Task: estimate the r2SCAN+rVV10 result for Tl2BaHfTe4 (I-42m).
Answer: mass per unit volume 7.07 g cm⁻³ and E_coh 3.90 eV atom⁻¹

Q: What does DFT (r2SCAN) give for KGdPt6B2 (P6/mmm)?
A: The mass per unit volume is 11.61 g cm⁻³, the decomposition energy (negative if stable) is 142 meV per atom, the E_coh is 5.67 eV atom⁻¹ and the electronic density of states at the Fermi level N(EF) is 0.30 per eV per atom.